bare cubic TaN(100), distorted, surface Ta atom (bonded to 4 N, and to O and C of the adsorbate; 0.5 Å below the adsorbate-free surface's top heavy atom; one of 2 alike) beside intact adsorbed CO2, coverage 0.65 per nm²
functional: RPBE ΔSCF on r2SCAN+rVV10 geometries
remark: its lab check passed, but had no case like this; the thin slab distorts; the surface is metastable, as it has a lower form; the slab is probably too thin, so it may be 0.4 eV off; its calibration, in a metal, may not carry over; a bond of the surface opens
core-level Ta 4f7/2 binding energy (from the Fermi level, calibrated to one measured line): 23.69 eV